surface reaction SiH<sub>2</sub>N(C(CH<sub>3</sub>)(NCH(CH<sub>3</sub>)<sub>2</sub>))(CH(CH<sub>3</sub>)<sub>2</sub>)(ads) → SiHN(C(CH<sub>3</sub>)(NCH(CH<sub>3</sub>)<sub>2</sub>))(CH(CH<sub>3</sub>)<sub>2</sub>)(ads) + H(ads) on CoSi(100) with Co/Si termination / rev-vdW-DF2 (remark: not checked against measurements) / reaction energy (each species adsorbed separately): 0.16 eV
clean TiN(100), reaction [C4H9S]* + Ru(dmbd)(CO)3 → [C4H9S]Ru(dmbd)(CO)2* + CO (Ru(dmbd)(CO)3 = tricarbonyl(2,3-dimethylbutadiene)ruthenium) at a full inhibitor layer of butanethiol (bound by BuSH → C4H9S* + ½ H2; 5.6 per nm²), less one molecule per cell,, in-plane cell area 1.78 nm² / r2SCAN+rVV10 (remark: not checked against measurements; a spectator ligand has slipped on or left its metal; the reference layer relaxed to a lower form; the separated products may be too high) / reaction energy (from the separated reactants to the separated products): 2.08 eV
bare amorphous InGaZnO4, etch step *Ga + *OH + HCl(g) → *Ga-Cl + H2O(g) (HCl turning OH into H2O, with its Cl going to Ga; once the site has reacted with 1 HCl), 1.16 nm² cell / HSE06-D3(BJ)//r2SCAN+rVV10 (remark: not checked against measurements; one patch of a glass that a learned potential made; other bonds change too) / reaction energy (from the separated reactants to the separated products, at the best site found): -0.70 eV
mono-H-terminated Si(111), one H per top-layer Si, etch step (*Si)3SiH + H(g) → (*Si)2SiH2 + *Si• (H• breaking the Si-Si back bond), 1.15 nm² slab cell / r2SCAN+rVV10 (remark: not checked against measurements) / reaction energy (from the separated reactants to the product): -0.81 eV
the reaction Al(CH3)2BrCl* → Al(CH3)2Br* + Cl* on Al-terminated Al3Ti(110) / rev-vdW-DF2 (remark: this method puts whole depositions too far uphill; an adsorbate has partly split) / reaction energy (each species adsorbed separately): 0.05 eV
reaction MoH2Cp2* → MoHCp2* + H* on Mo(321) / r2SCAN+rVV10//rev-vdW-DF2 (remark: this method puts whole depositions too far uphill) / reaction energy (each species adsorbed separately): -1.23 eV
W(C<sub>2</sub>H<sub>5</sub>)_ads → W_ads + C<sub>2</sub>H<sub>5</sub>_ads on tungsten (110) / r2SCAN+rVV10//rev-vdW-DF2 (remark: this method puts whole depositions too far uphill) / reaction energy (each species adsorbed separately): -0.37 eV
*CH<sub>2</sub>C → *CHC + *H on the Al/Sc-terminated Al<sub>3</sub>Sc(111) facet / RPBE//rev-vdW-DF2 (remark: not checked against measurements) / reaction energy (each species adsorbed separately): 0.46 eV
O* + NH* → N* + OH* on Rh(211) / optB88-vdW//rev-vdW-DF2 (remark: not checked against measurements) / reaction energy (each species adsorbed separately): -0.23 eV
amorphous Al2O3 with 7.2 OH per nm², reaction O-H* + GaCl3 → O-GaCl2* + HCl, 1.11 nm² cell / ωB97M-V//r2SCAN+rVV10 (remark: not checked against measurements; one patch of a glass that a learned potential made; other bonds change too; the slab has a lower form) / reaction energy (from the separated reactants to the adsorbed products): -1.11 eV / reaction energy (from the separated reactants to the separated products): -0.77 eV / desorption energy of the gaseous product: 0.34 eV
the reaction SiH3Cl* → SiH2Cl* + H* on Si-terminated C54-TiSi2(111) precovered with 10.3 Cl per nm², 1.36 nm² cell / RPBE//rev-vdW-DF2 (remark: not checked against measurements; the surface itself rearranges; the layer rearranges into a lower form than its reference; an adsorbed state may be short-lived; the layer has a lower arrangement that the search missed; may include a further rebuilding of the surface) / reaction energy (each species adsorbed separately): 0.36 eV
OH-terminated α-cristobalite SiO<sub>2</sub>(101), 4.9 single SiOH/nm², reaction O-MoOCl3* + H → O-MoOCl2* + HCl (ligand's removal by a hydrogen atom; following O-H* + MoOCl4 → O-MoOCl3* + HCl; the grafted Mo is bonded to one O of the surface), in-plane supercell area 1.63 nm² / HSE06-D3(BJ)//r2SCAN+rVV10 (remark: not checked against measurements) / reaction energy (from the separated reactants to the separated products): -2.39 eV